First-principles data

r2SCAN predicts that Ga5AlAs5Sb [P3m1] has a Hill-averaged shear modulus GH of 43.52 GPa, an aggregate Young's modulus Y (VRH) of 107.7 GPa, an elastic constant C11 of 132.3 GPa, an elastic constant C12 of 42.87 GPa and an elastic constant C13 of 27.30 GPa.
PBEsol predicts that the (100) surface of In5N2P2As [I-4m2] (5.9 Å film) has a surface formation energy of 0.8 J/m2.
LDA predicts that the (110) face of intermetallic NbRu2Al [P4/mmm, #123] (6.5 Å thin film) has a D(E) averaged from about 0.2 eV below to about 0.2 eV above EF of 0.761 states/eV per atom.
PBE+D3(BJ) predicts that a 2D sheet of tungsten molybdenum sulfide W2MoS6 [Cm, #8] (thickness of 2 layers) (remark: doubtful) has an EA of 4.0 eV.
MACE-MPA-0 (machine-learned potential) predicts that MnCoPt3Ni3 [P4mm] has an incompressibility of 207 GPa.
PBEsol gives the (11-20) face of GePbCSn [R3m, #160] (4.1 Å thin film) a calculated smallest direct gap of 0.560 eV.
MACE-MPA-0 (machine-learned potential) predicts that intermetallic CdZrNi2In [Cmmm, #65] (remark: doubtful: it relaxed to a cell whose proportions differ from the given one's by over 8%) has a formation energy from the elements of -0.2 eV atom⁻¹.
Measurements on CdSe (wurtzite, P63mc) find an ionisation energy of 6.62 eV (photothreshold). PBE gives the (10-10) face of wurtzite CdSe [P63mc, #186] (3.8 Å thin film) an IP of 5.6 eV.